DFT results

Formula, Symmetry, System, Method, Remark, Result
La4AsN3, Pm-3m, -, r2SCAN, doubtful: the gap is so narrow that the bands may be inverted, hole mass (harmonic mean over directions) 0.154 m_e
ScSbSe2Te, R3m, -, LDA, doubtful: the gap is so narrow that the bands may be inverted, hole mass (harmonic mean over directions) 0.166 m_e
CaMgSiCO6, R3, -, PBEsol, doubtful, hole mass (harmonic mean over directions) 6.938 m_e
AlIn2B3N6, Cm, -, PBE, doubtful, hole mass (harmonic mean over directions) 0.596 m_e
Rb4B4Se9S3, P1, -, PBEsol, -, hole mass (harmonic mean over directions) 1.068 m_e; energy of mixing from RbBSe3 and RbBS3 in the P21/c structure 0.528 meV/atom
Sc4InN5, C2/m, -, PBE, -, hole mass (harmonic mean over directions) 0.508 m_e
Al6P2As3Sb, Cm, -, SCAN, -, hole mass (harmonic mean over directions) 0.343 m_e
beta-cadmium indium selenide, I-4, -, rSCAN, -, hole mass (harmonic mean over directions) 0.337 m_e
AlIn2GaO6, R3, -, PBEsol, doubtful, hole mass (harmonic mean over directions) 1.873 m_e
BiSb3Se4Te2, Pm, "ultrathin sheet, 1 monolayer", r²SCAN+D3(BJ), -, hole mass (harmonic mean over directions) 0.720 m_e
Sr2CaF6, P-3m1, -, PBEsol, -, hole mass (harmonic mean over directions) 2.963 m_e
InAlO3, R32, -, vdW-DF-cx, doubtful, hole mass (harmonic mean over directions) 1.826 m_e
Sn2MoWO10, Pm, -, PBEsol, -, hole mass (harmonic mean over directions) 4.376 m_e; shear modulus (Hill average) 11.48 GPa; Young's modulus (Hill average) 29.08 GPa; highest zone-centre vibration of the computed cell 1010 cm⁻¹; Poisson's ratio (Hill average) 0.267; longitudinal speed of sound in a polycrystal 2.688 km/s
Zr2SnGeO8, P2/m, -, WC, -, hole mass (harmonic mean over directions) 1.796 m_e
rhombohedral tungsten(IV) sulfide, -, "ultrathin sheet, 1 monolayer", LDA, -, hole mass (harmonic mean over directions) 0.421 m_e
YScAl2N4, P1, -, PBEsol, -, hole mass (harmonic mean over directions) 0.469 m_e; energy of mixing from YSc3N4 and YAl3N4 in the C2/m structure 62.17 meV/atom